## tetragonal Mg4CuTl in I422
r2SCAN+rVV10 results
mean density of states in a window of roughly ±0.2 eV centred on E_F: 0.357 states/eV per atom